Within r2SCAN, Hf$_4$ZnGa$_{10}$Al intermetallic (space group P4mm) is found to have a ρλ figure of merit along the worst transport axis of 41.6 ×10⁻¹⁶ Ω m².
Sc$_2$MgCrC (scandium magnesium chromium carbide) (space group P4/mmm) was studied in r2SCAN, where its ρλ figure of merit along the worst transport axis equals 35.2 ×10⁻¹⁶ Ω m² and its spin polarization of the current equals -10 %.